Computed values

We ran HSE06 on ordered NbMo2.5W2.5 (P2/c) and found that its V/N is 15.9 Å³ per atom.

We ran PBEsol+DMFT on HfZrMoTiO8 (P222) and found that its largest screened d-shell local moment in the paramagnetic phase is 1.778 μ_B and its instantaneous d-shell moment (maximum over sites) is 2.135 μ_B.

When SnY4S7 (P-3m1) is calculated with SCAN+rVV10, the E_f is -2.03 eV atom⁻¹.

We ran PBEsol on ordered Zr0.5Ti0.5O2 (P2/c) (biaxial ε∥ = -3%, (010) plane) and found that its hole effective mass (harmonic mean over directions) is 1.667 mₑ, its E_strained − E_unstrained is 26.41 meV atom⁻¹ and its mean biaxial stress (tension positive) is -13.92 GPa.

When In2Al3N3P2 (R3m) is calculated with HSE06, the theoretical band gap is 0.00 eV.

When InMoIr2 (P4/mmm) is calculated with LAK, the DOS near EF (about ±0.2 eV) is 0.461 states/eV per atom and the average band velocity magnitude at EF is 6.640 10⁵ m/s.

We ran LAK on In2ScB2N5 (R3m) and found that its electron band mass is 0.27 mₑ.

When Ti3Si (Pmmn) is calculated with PBEsol, the V/N is 15.1 Å³ per atom.

When PuRh2Si2 (I4/mmm) (biaxial ε∥ = +3%, (100) plane) is calculated with rVV10 (remark: not the ground state), the total magnetic moment per atom is 1.08 μB per atom.

We ran PET-OMAD-S (machine-learned potential) on Ba2ZnAsSb (Cmc21) (remark: without LO-TO splitting) and found that its highest Γ-point phonon frequency is 217 1/cm.

We ran PBEsol+SOC on neptunium monoantimonide (Fm-3m) and found that its DOS near EF (about ±0.2 eV) is 3.048 states/eV per atom, its largest single-site spin moment (m_max) is 3.350 μ_B and its magnitude of the largest atomic orbital magnetic moment is 4.062 μ_B. Experiment gives NpSb (Fm-3m) an ordered moment of 2.5 μB (for Np, 4.2 K).

We ran MEAM (force field) on CoNi5 (C2/m) (biaxial ε∥ = +1%, (001) plane) and found that its E_strained − E_unstrained is 2.658 meV atom⁻¹ and its mean biaxial stress (tension positive) is 3.770 GPa.

We ran r2SCAN on FeBiO4 (I41/a) and found that its total magnetic moment per atom is 0.50 μB per atom.

We ran HSE06 on Tl2S5 (C2/m) (on the lattice of Tl2Se5) and found that its theoretical minimum vertical band gap is 1.532 eV.

We ran r2SCAN on NpH3 (P-3m1) (+3.6% biaxial strain in the (0001) plane, other dimensions held) (remark: doubtful: the result may have an error that comes from the set-up or the analysis) and found that its largest single-site spin moment (m_max) is 3.068 μ_B.

We ran PET-OMat-S (machine-learned potential) on BaCu4P2 (R-3m) (biaxial ε∥ = -2%, (0001) plane) and found that its E_strained − E_unstrained is 7.957 meV atom⁻¹ and its mean biaxial stress (tension positive) is -3.969 GPa.

When LiCd2InSe4 (I-42m) (biaxial ε∥ = +1.5%, (001) plane) is calculated with PET-OMat-S (machine-learned potential), the E_strained − E_unstrained is 1.568 meV atom⁻¹ and the mean biaxial stress (tension positive) is 0.579 GPa.

When antiperovskite Sc3InN (Pm-3m) (under 1.5 GPa) is calculated with HSEsol, the theoretical band gap is 0.00 eV.

We ran HSE06 on SnSi5Ge6 (P3m1) and found that its theoretical minimum vertical band gap is 0.152 eV.

When PuRh3 (Pm-3m) (biaxial ε∥ = +3.6%, (111) plane) is calculated with r2SCAN, the minimum optical phonon frequency ω_min at the Γ point (imaginary modes negative) is 86.14 1/cm.

We ran mBEEF on Ni2GaSnAl (P2/m) (remark: doubtful: it includes the strain energy of another functional's geometry) and found that its E_f is -0.46 eV atom⁻¹.

We ran r2SCAN on Ga3BN3P (Cm) (under 9 GPa) and found that its V/N is 11.3 Å³ per atom.

When SnSi5C6 (P-4m2) is calculated with SCAN (remark: doubtful), the electron band mass is 0.29 mₑ.

We ran HSE06+D3(BJ) on ZrO3 (Cmcm) (at 4.5 GPa) and found that its theoretical minimum vertical band gap is 5.031 eV.